HSE06 (relaxed in HSE06) predicts that the F_O defect in melt-quenched amorphous InGaZnO4 (quench rate: 270 K/ps) (mean over sites) (remark: a learned potential made the glass; not checked against measurements; the sites that gave a value needn't be typical) has a Fermi level, counted upwards from the conduction band minimum, at which the ion takes two electrons and parts into a neutral O vacancy and a distant ion (charge +1) of 0.48 eV.